First-principles data

Calculations on orthorhombic Co$_4$Ta$_3$Ge$_4$ (space group Immm) with rSCAN yield an average DOS within approximately ±0.4 eV of the Fermi level of 0.537 states/eV per atom.
With HSE06, we obtain for tetragonal NbHfPb$_2$O$_6$ (space group P4/mmm) (ordering with P4/mmm symmetry, 33% of pairs unlike) an average DOS within approximately ±0.4 eV of the Fermi level of 0.306 states/eV per atom.
Calculations on tetragonal Pd$_2$ZrSi$_3$ (space group I4/mmm) with r2SCAN yield an average DOS within approximately ±0.4 eV of the Fermi level of 0.321 states/eV per atom.
Calculations on tetragonal Al$_2$CuNiRu$_2$ (space group P4mm) (external pressure of 10 GPa) with rev-vdW-DF2 yield an average DOS within approximately ±0.4 eV of the Fermi level of 0.816 states/eV per atom.
With PBEsol+D3(BJ), we obtain for ordered MgTe0.25Se0.25S2.5 (space group P-1, triclinic) (at p = 3 GPa) an average DOS within approximately ±0.4 eV of the Fermi level of 0.224 states/eV per atom.
Calculations on tetragonal Ru$_6$Nb$_2$Ta$_3$Cu (space group P4mm) with HISS yield an average DOS within approximately ±0.4 eV of the Fermi level of 0.269 states/eV per atom.
With LDA, we obtain for orthorhombic SnNiLa$_2$ (space group Pnma) an average DOS within approximately ±0.4 eV of the Fermi level of 0.850 states/eV per atom.
Calculations on Sc2GeTe (space group P-3m1) with LDA yield an average DOS within approximately ±0.4 eV of the Fermi level of 0.681 states/eV per atom.
With r2SCAN, we obtain for monoclinic WCuS$_4$ (space group P2/c) (external pressure of 4 GPa) an average DOS within approximately ±0.4 eV of the Fermi level of 0.462 states/eV per atom.
With r2SCAN+SOC, we obtain for tetragonal W$_5$Si$_3$ (space group I4/mcm) (external pressure of 6 GPa) an average DOS within approximately ±0.4 eV of the Fermi level of 0.519 states/eV per atom.
Calculations on orthorhombic NiCoSi$_4$ (space group Pmmn) with LAK yield an average DOS within approximately ±0.4 eV of the Fermi level of 0.175 states/eV per atom.
With PBEsol, we obtain for orthorhombic Al$_2$Au$_2$InP$_5$ (space group C222$_1$) (in the InGa$_2$Al$_2$P$_5$ lattice) an average DOS within approximately ±0.4 eV of the Fermi level of 0.399 states/eV per atom.
With PBEsol, we obtain for Ta2VRu3 (space group P63/mmc) an average DOS within approximately ±0.4 eV of the Fermi level of 1.064 states/eV per atom.
With vdW-DF3-opt1, we obtain for orthorhombic Al$_8$AgNi$_6$Pt (space group Cmmm) an average DOS within approximately ±0.4 eV of the Fermi level of 0.368 states/eV per atom.
Calculations on MoNi9Sb2 (space group P4/mmm) with v2-sregTM yield an average DOS within approximately ±0.4 eV of the Fermi level of 0.954 states/eV per atom.
With HSE06, we obtain for triclinic NbTaHf$_4$Se$_6$Te$_6$ (space group P1) an average DOS within approximately ±0.4 eV of the Fermi level of 0.332 states/eV per atom.
With PBEsol, we obtain for orthorhombic Hg$_{12}$RbCs$_2$As$_9$ (space group Cmmm) an average DOS within approximately ±0.4 eV of the Fermi level of 0.363 states/eV per atom.
Calculations on tetragonal InNi$_8$ (space group I4/mmm) (nonmagnetic calculation) with r2SCAN yield an average DOS within approximately ±0.4 eV of the Fermi level of 1.871 states/eV per atom and a total energy relative to the FM-initialised calculation of 50.04 meV per Ni atom.
Calculations on monoclinic Ni$_8$RhFe$_3$ (space group C2/m) with r2SCAN yield an average DOS within approximately ±0.4 eV of the Fermi level of 0.587 states/eV per atom, a spin polarization near E$_F$ of -48.51 % and a largest atomic spin magnetic moment of 3.160 μB.
Calculations on tetragonal Sn$_3$Mg (space group P4/mmm) with r2SCAN+SOC yield an average DOS within approximately ±0.4 eV of the Fermi level of 0.448 states/eV per atom.
With r2SCAN, we obtain for Sr2CaIrS6 (space group P21/c) an average DOS within approximately ±0.4 eV of the Fermi level of 0.623 states/eV per atom, a G$_H$ of 23.73 GPa, a Hill-averaged Young's modulus of 62.56 GPa, a ν (Hill average) of 0.318, an isotropic aggregate V$_P$ of 4.497 km s⁻¹ and an isotropic aggregate V$_S$ of 2.324 km s⁻¹.
Calculations on orthorhombic NiW$_5$Nb$_6$ (space group Immm) with r2SCAN yield an average DOS within approximately ±0.4 eV of the Fermi level of 0.717 states/eV per atom, a G$_H$ of 89.19 GPa, a Hill-averaged Young's modulus of 237.2 GPa, a ν (Hill average) of 0.330, an isotropic aggregate V$_P$ of 5.218 km s⁻¹ and an isotropic aggregate V$_S$ of 2.631 km s⁻¹.
Calculations on alpha-AlTi$_3$C$_2$ ([1$\bar{1}$00], [0001] shear strain component = +1.5%) with HSE03 yield an average DOS within approximately ±0.4 eV of the Fermi level of 0.244 states/eV per atom, a strain energy per atom of 1.202 meV/atom and a shear stress σ$_s$ of 2.041 GPa.
With PBEsol, we obtain for Ba3CaTa4Ir4 (space group I4mm) (+1.6% uniaxial strain along [100]) an average DOS within approximately ±0.4 eV of the Fermi level of 0.842 states/eV per atom, a strain energy per atom of 2.327 meV/atom and an axial stress under uniaxial loading (tensile positive) of 1.734 GPa.